DFT results

wurtzite ZnO, pair made of an Ag dopant on a Zn site and the Zn vacancy, lowest formation energy configuration for each q | DFT-HSE06 (remark: not checked against measurements) | relaxation volume for q = -1, E$_{F}$ at the VBM: 2.9 Å³ | relaxation volume for q = -1, E$_{F}$ at the CBM: 0.3 Å³ | dΔE_f/dε for (001) in-plane biaxial strain (positive in tension), q = -1, ε$_{F}$ = 0 at the VBM: -36 meV/% | strain derivative of the defect formation energy for uniaxial stress along [100] (tensile strain positive), charge state -1, E$_{F}$ at the VBM, minimum over defect orientations: -35 meV/% | upper limit over orientations of the formation energy vs. tensile strain slope, uniaxial stress along [100], charge -1, Fermi energy at the valence band edge: 2 meV/%
4H-SiC, pair made of a Sc dopant on a Si site and the C vacancy, lowest formation energy configuration for each q | DFT-r2SCAN (remark: the spin is unsure; not checked against measurements) | relaxation volume for q = -1, E$_{F}$ at the VBM: 4.9 Å³ | relaxation volume for q = -1, E$_{F}$ at the CBM: 4.5 Å³ | dΔE_f/dε for (001) in-plane biaxial strain (positive in tension), q = -1, ε$_{F}$ = 0 at the VBM: 13 meV/% | strain derivative of the defect formation energy for uniaxial stress along [100] (tensile strain positive), charge state -1, E$_{F}$ at the VBM, minimum over defect orientations: -37 meV/% | upper limit over orientations of the formation energy vs. tensile strain slope, uniaxial stress along [100], charge -1, Fermi energy at the valence band edge: 90 meV/%
α-Al2O3 (R-3c), La on Al's site, in its lowest form at each charge | DFT-HSE06 (remark: not checked against measurements) | relaxation volume for q = +1, E$_{F}$ at the VBM: 18.6 Å³ | relaxation volume for q = +1, E$_{F}$ at the CBM: 26.8 Å³
MoP (P$\bar{6}$m2, hexagonal), V_P–Cl complex, chlorine with 6 Mo and 2 P in its coordination shell | DFT-r2SCAN (remark: rough, from a coarse k-mesh) | relaxation volume: 2.0 Å³
bixbyite In2O3 (Ia-3), N on O's site next to W on In's site, in its lowest form at each charge | DFT-r2SCAN (remark: not checked against measurements) | relaxation volume for q = +2, E$_{F}$ at the VBM: -1.3 Å³ | relaxation volume for q = +2, E$_{F}$ at the CBM: 9.5 Å³ | lowest (most negative or least positive) strain derivative of the formation energy among defect orientations, (001) biaxial tension, charge state +2, Fermi level at the valence band maximum: 0 meV/% | max. slope of formation energy vs. (001) biaxial tensile strain across orientational variants of the defect, q = +2, E$_{F}$ = VBM: 21 meV/% | strain derivative of the defect formation energy for uniaxial stress along [110] (tensile strain positive), charge state +2, E$_{F}$ at the VBM, minimum over defect orientations: -19 meV/% | upper limit over orientations of the formation energy vs. tensile strain slope, uniaxial stress along [110], charge +2, Fermi energy at the valence band edge: 18 meV/%
α-quartz SiO2 (P3221), Ge on Si's site next to interstitial O, in its lowest form at each charge | DFT-HSE06 (remark: not checked against measurements) | relaxation volume for q = -1, E$_{F}$ at the VBM: 13.7 Å³ | relaxation volume for q = -1, E$_{F}$ at the CBM: -3.2 Å³
cubic GaAs, pair made of a Ga-on-As antisite and a Si dopant on an As site, lowest formation energy configuration for each q | DFT-r2SCAN (remark: the spin is unsure) | relaxation volume for q = +1, E$_{F}$ at the VBM: 4.6 Å³ | relaxation volume for q = +1, E$_{F}$ at the CBM: 22.4 Å³ | lowest (most negative or least positive) strain derivative of the formation energy among defect orientations, (001) biaxial tension, charge state +1, Fermi level at the valence band maximum: -42 meV/% | max. slope of formation energy vs. (001) biaxial tensile strain across orientational variants of the defect, q = +1, E$_{F}$ = VBM: 13 meV/% | strain derivative of the defect formation energy for uniaxial stress along [110] (tensile strain positive), charge state +1, E$_{F}$ at the VBM, minimum over defect orientations: -30 meV/% | upper limit over orientations of the formation energy vs. tensile strain slope, uniaxial stress along [110], charge +1, Fermi energy at the valence band edge: 43 meV/%
monoclinic HfO$_{2}$, pair made of a Ba dopant on a Hf site and a Ti dopant on a Hf site, lowest formation energy configuration for each q | DD-r2SCAN (remark: not checked against measurements) | relaxation volume for q = -2, E$_{F}$ at the VBM: 19.3 Å³ | relaxation volume for q = -2, E$_{F}$ at the CBM: 16.8 Å³ | dΔE_f/dε for (001) in-plane biaxial strain (positive in tension), q = -2, ε$_{F}$ = 0 at the VBM: -278 meV/% | ∂E$_{form}$/∂ε for [100] uniaxial loading with free lateral relaxation, tensile strain positive, charge -2, Fermi energy at the VBM: -190 meV/%
c-Si, pair made of In on a lattice site and Pt on a lattice site, lowest formation energy configuration for each q | DFT-HSE06 (remark: the spin is unsure) | relaxation volume for q = -1, E$_{F}$ at the VBM: 9.2 Å³ | relaxation volume for q = -1, E$_{F}$ at the CBM: 12.0 Å³ | lowest (most negative or least positive) strain derivative of the formation energy among defect orientations, (001) biaxial tension, charge state -1, Fermi level at the valence band maximum: -147 meV/% | max. slope of formation energy vs. (001) biaxial tensile strain across orientational variants of the defect, q = -1, E$_{F}$ = VBM: -32 meV/% | strain derivative of the defect formation energy for uniaxial stress along [110] (tensile strain positive), charge state -1, E$_{F}$ at the VBM, minimum over defect orientations: -168 meV/% | upper limit over orientations of the formation energy vs. tensile strain slope, uniaxial stress along [110], charge -1, Fermi energy at the valence band edge: 30 meV/%
cubic Y$_{2}$O$_{3}$, pair made of a Zr dopant on an Y site and the O vacancy, lowest formation energy configuration for each q | DFT-HSE06 (remark: the spin is unsure; not checked against measurements) | relaxation volume for q = -1, E$_{F}$ at the VBM: 0.5 Å³ | relaxation volume for q = -1, E$_{F}$ at the CBM: -4.1 Å³ | lowest (most negative or least positive) strain derivative of the formation energy among defect orientations, (001) biaxial tension, charge state -1, Fermi level at the valence band maximum: -11 meV/% | max. slope of formation energy vs. (001) biaxial tensile strain across orientational variants of the defect, q = -1, E$_{F}$ = VBM: 1 meV/% | strain derivative of the defect formation energy for uniaxial stress along [110] (tensile strain positive), charge state -1, E$_{F}$ at the VBM, minimum over defect orientations: -32 meV/% | upper limit over orientations of the formation energy vs. tensile strain slope, uniaxial stress along [110], charge -1, Fermi energy at the valence band edge: 33 meV/%
β-Ga$_{2}$O$_{3}$, pair made of an In dopant on a Ga site and an O self-interstitial, lowest formation energy configuration for each q | DFT-HSE06 (remark: the pair may not be bound; not checked against measurements) | relaxation volume ΔV$_{rel}$ of the 0 charge state: 15.6 Å³ | slope of the defect formation energy versus biaxial strain in the (001) plane (tensile positive) for charge state 0: -216 meV/% | dE_f/dε (uniaxial stress ∥ [100], tensile ε > 0, q = 0): -19 meV/%
CoSi$_{2}$ (Fm$\bar{3}$m, cubic), V_Co–F complex, nearest neighbors of F: 2 Si | DFT-r2SCAN (remark: rough, from a coarse k-mesh) | relaxation volume: 6.6 Å³
fcc Ni, Ag–vacancy pair, ground-state configuration along the migration path | RPBE (remark: this method missed its lab check) | relaxation volume: 3.2 Å³
ZrSiO4 (I41/amd), interstitial Pt, in the lowest form on its migration path | DFT-PBEsol (remark: a rival form or path lies close; not checked against measurements) | relaxation volume ΔV$_{rel}$ of the 0 charge state: 11.1 Å³
monoclinic ZrO$_{2}$, pair made of a Sr dopant on a Zr site and H at an interstitial site, lowest formation energy configuration for each q | DD-r2SCAN (remark: the pair may not be bound; not checked against measurements) | relaxation volume for q = -3, E$_{F}$ at the VBM: 18.5 Å³ | relaxation volume for q = -3, E$_{F}$ at the CBM: 17.6 Å³ | dΔE_f/dε for (001) in-plane biaxial strain (positive in tension), q = -3, ε$_{F}$ = 0 at the VBM: -302 meV/% | ∂E$_{form}$/∂ε for [100] uniaxial loading with free lateral relaxation, tensile strain positive, charge -3, Fermi energy at the VBM: -187 meV/%
zinc-blende GaP, Au at an interstitial site, ground-state configuration along the migration path | DFT-HSE06 (remark: a rival form or path lies close; not checked against measurements) | relaxation volume for q = +1, E$_{F}$ at the VBM: 23.7 Å³ | relaxation volume for q = +1, E$_{F}$ at the CBM: 20.5 Å³